Simulation summary

hexagonal LaPt₂Ni₃ (P6/mmm) by PET-OMat-S (machine-learned potential) -> elastic constant C44 64.36 GPa, Poisson's ratio (Hill average) 0.314, longitudinal speed of sound in a polycrystal 4.374 km/s, transverse speed of sound in a polycrystal 2.277 km/s, elastic Debye temperature 298.6 K